First-principles data

ZnSiN₂ (zinc silicon nitride) (No. 187) by PBE+D3(BJ) => average volume per atom 11.6 A^3/atom